compound; space group; system; theory; specific surface energy [J/m²]
CuYSb2; P4/nmm; (103) slab; r2SCAN; 0.73